[PBEsol (partly with r²SCAN force constants) + T-matrix and Boltzmann transport] ZnInGaO4 (#160), Mg replacing Zn, ordered host, 1×10²⁰ defects per cm³ in charge state 0 (remark: the same calculation in r2SCAN missed its lab check; the real, disordered material conducts heat much less well): mean phonon-defect scattering rate from the mass change alone (1.5 THz) = 0.21 ns⁻¹